[the Wannier-Mott model (on r2SCAN's masses and permittivity)] monoclinic NaAsTe₂ in C2/c, monoclinic: Wannier exciton Bohr radius aX = 21.5 angstrom, Eb (Wannier-Mott) = 0.036 eV
[the Wannier-Mott model (on r2SCAN's masses and permittivity)] spinel Y2CdS4 in Fd-3m: Wannier exciton Bohr radius aX = 16.3 angstrom, Eb (Wannier-Mott) = 0.080 eV
[the Wannier-Mott model (on r2SCAN's masses and permittivity)] chalcopyrite lithium gallium telluride in I-42d, tetragonal: Wannier exciton Bohr radius aX = 20.9 angstrom, Eb (Wannier-Mott) = 0.052 eV
[the Wannier-Mott model (on r2SCAN's masses and permittivity)] tetragonal SrCuTeF in P4/nmm, tetragonal: Wannier exciton Bohr radius aX = 13.8 angstrom, Eb (Wannier-Mott) = 0.088 eV
[the Wannier-Mott model (on r2SCAN's masses and permittivity)] Zn2SeIBr in P42mc: Wannier exciton Bohr radius aX = 14.1 angstrom, Eb (Wannier-Mott) = 0.109 eV
[the Wannier-Mott model (on r2SCAN's masses and permittivity)] orthorhombic potassium triselenide in Immm, orthorhombic: Wannier exciton Bohr radius aX = 11.7 angstrom, Eb (Wannier-Mott) = 0.089 eV
[the Wannier-Mott model (on r2SCAN's masses and permittivity)] tetragonal Mg₄SbS₂Br in I-42m, tetragonal: Wannier exciton Bohr radius aX = 12.1 angstrom, Eb (Wannier-Mott) = 0.128 eV
[the Wannier-Mott model (on r2SCAN's masses and permittivity)] tetragonal Zn₄BAsO₄ in I-4, tetragonal: Wannier exciton Bohr radius aX = 27.2 angstrom, Eb (Wannier-Mott) = 0.041 eV
[the Wannier-Mott model (on r2SCAN's masses and permittivity)] Ba4N2BrF in R-3m: Wannier exciton Bohr radius aX = 4.8 angstrom, Eb (Wannier-Mott) = 0.300 eV
[the Wannier-Mott model (on r2SCAN's masses and permittivity)] monoclinic Li₂BaCdAs₂ in P2₁/c, monoclinic: Wannier exciton Bohr radius aX = 30.2 angstrom, Eb (Wannier-Mott) = 0.024 eV
[the Wannier-Mott model (on r2SCAN's masses and permittivity)] rhombohedral Ge₂SeBr₂ in R-3m, rhombohedral: Wannier exciton Bohr radius aX = 29.5 angstrom, Eb (Wannier-Mott) = 0.025 eV
[the Wannier-Mott model (on r2SCAN's masses and permittivity)] tetragonal Cu₂GaAlTe₄ in I-42m, tetragonal: Wannier exciton Bohr radius aX = 76.0 angstrom, Eb (Wannier-Mott) = 0.009 eV
[the Wannier-Mott model (on r2SCAN's masses and permittivity)] tetragonal CsSn₂Br₅ in I4/mcm, tetragonal: Wannier exciton Bohr radius aX = 5.3 angstrom, Eb (Wannier-Mott) = 0.296 eV
[the Wannier-Mott model (on r2SCAN's masses and permittivity)] monoclinic gallium selenide in C2/m, monoclinic: Wannier exciton Bohr radius aX = 13.5 angstrom, Eb (Wannier-Mott) = 0.092 eV
[the Wannier-Mott model (on r2SCAN's masses and permittivity)] NaLiCu2Te2 in P21/m: Wannier exciton Bohr radius aX = 32.0 angstrom, Eb (Wannier-Mott) = 0.026 eV
[the Wannier-Mott model (on r2SCAN's masses and permittivity)] monoclinic Al₃PS₃ in Cm, monoclinic: Wannier exciton Bohr radius aX = 9.3 angstrom, Eb (Wannier-Mott) = 0.147 eV
[the Wannier-Mott model (on r2SCAN's masses and permittivity)] tetragonal LiBaInAs₂ in I-4m2, tetragonal: Wannier exciton Bohr radius aX = 68.2 angstrom, Eb (Wannier-Mott) = 0.009 eV
[the Wannier-Mott model (on r2SCAN's masses and permittivity)] CuInGeSiAs4 in I-4: Wannier exciton Bohr radius aX = 291.4 angstrom, Eb (Wannier-Mott) = 0.002 eV
[the Wannier-Mott model (on r2SCAN's masses and permittivity)] hexagonal W₂Se₃S in P-6m2, hexagonal: Wannier exciton Bohr radius aX = 18.2 angstrom, Eb (Wannier-Mott) = 0.036 eV
[the Wannier-Mott model (on r2SCAN's masses and permittivity)] Ba3Ta2S8 in P2/m: Wannier exciton Bohr radius aX = 9.8 angstrom, Eb (Wannier-Mott) = 0.105 eV
[the Wannier-Mott model (on r2SCAN's masses and permittivity)] monoclinic Na₂ZnGeO₄ in Pc, monoclinic: Wannier exciton Bohr radius aX = 4.6 angstrom, Eb (Wannier-Mott) = 0.540 eV
[the Wannier-Mott model (on r2SCAN's masses and permittivity)] rhombohedral SnSb₂Te₄ in R-3m, rhombohedral: Wannier exciton Bohr radius aX = 178.5 angstrom, Eb (Wannier-Mott) = 0.001 eV
[the Wannier-Mott model (on r2SCAN's masses and permittivity)] monoclinic W₂TcAsSe₅ in Cm, monoclinic: Wannier exciton Bohr radius aX = 8.5 angstrom, Eb (Wannier-Mott) = 0.063 eV
[the Wannier-Mott model (on r2SCAN's masses and permittivity)] marshite (copper(I) iodide): Wannier exciton Bohr radius aX = 23.1 angstrom, Eb (Wannier-Mott) = 0.054 eV
[the Wannier-Mott model (on r2SCAN's masses and permittivity)] rhombohedral barium hexachloroplatinate in R-3m, rhombohedral: Wannier exciton Bohr radius aX = 5.7 angstrom, Eb (Wannier-Mott) = 0.290 eV
[the Wannier-Mott model (on r2SCAN's masses and permittivity)] orthorhombic TaNb₂N₅ in Cmcm, orthorhombic: Wannier exciton Bohr radius aX = 24.0 angstrom, Eb (Wannier-Mott) = 0.028 eV
[the Wannier-Mott model (on r2SCAN's masses and permittivity)] monoclinic mercury tungstate in C2/c, monoclinic: Wannier exciton Bohr radius aX = 4.2 angstrom, Eb (Wannier-Mott) = 0.355 eV
[the Wannier-Mott model (on r2SCAN's masses and permittivity)] Sr3Cu2As2F2 in R-3m: Wannier exciton Bohr radius aX = 32.2 angstrom, Eb (Wannier-Mott) = 0.031 eV
[the Wannier-Mott model (on r2SCAN's masses and permittivity)] monoclinic CsGe₂Br₅ in Cm, monoclinic: Wannier exciton Bohr radius aX = 16.4 angstrom, Eb (Wannier-Mott) = 0.082 eV
[the Wannier-Mott model (on r2SCAN's masses and permittivity)] orthorhombic Na₃Al₂As₃ in Pmmn, orthorhombic: Wannier exciton Bohr radius aX = 17.9 angstrom, Eb (Wannier-Mott) = 0.055 eV
[the Wannier-Mott model (on r2SCAN's masses and permittivity)] Ag5SbSe4Br2 in Amm2: Wannier exciton Bohr radius aX = 26.0 angstrom, Eb (Wannier-Mott) = 0.034 eV
[the Wannier-Mott model (on r2SCAN's masses and permittivity)] trigonal Sr₂Mg₇As₆ in P-3m1, trigonal: Wannier exciton Bohr radius aX = 41.9 angstrom, Eb (Wannier-Mott) = 0.022 eV